First-principles data

At the r2SCAN level, La2YNi2 (R-3) (no spin) shows a volume of 24.7 Å³/atom.
According to r2SCAN, KNaSiF6 (F-43m) has a net moment of 0.00 μB/atom.
According to r2SCAN, zircon-type NdVO4 has an energy of formation of -3.25 eV/atom.
At the r2SCAN level, Ru: the Ru(0001) surface with 1 F and 2 H added, structure 8b4a5c shows an energy from the start of -3.38 eV.